Computed values

compound	symmetry	functional	remark	E_form [eV atom⁻¹]
Sr2CaInN3	P4/mmm	rVV10	doubtful: it includes the strain energy of another functional's geometry	-0.56